Calculated properties

(101) face of α-cristobalite (SiO$_2$) bearing 4.9 single silanol groups per square nanometer, bis(ethylcyclopentadienyl)ruthenium adsorbed on a full inhibitor layer of (dimethylamino)trimethylsilane (bound by SiMe3(NMe2) + H* → SiC3H9* + C2H7N; 2.5 per nm²), in-plane cell area 1.63 nm² by transition-state theory on r2SCAN+rVV10 (remark: not checked against measurements; with estimated vibrations) -> decadic logarithm of the molecular desorption rate constant in s⁻¹ at 150 °C 12.0